{"compound": "Sr3Al2Si3O12", "space_group": "Ia-3d", "method": "r2SCAN, harmonic", "minimum optical phonon frequency at q = 0 (r2SCAN, imaginary given as negative) [cm^-1]": 104, "max. phonon frequency at q = 0 (r2SCAN, without NAC) [cm^-1]": 968, "lowest cell-doubling phonon frequency (r2SCAN, negative if imaginary) [cm^-1]": 99, "r2SCAN most negative phonon frequency (0 if no imaginary modes) [cm^-1]": 0, "highest frequency in the r²SCAN phonon dispersion [cm^-1]": 970, "phonon DOS centroid (r2SCAN) [cm^-1]": 451}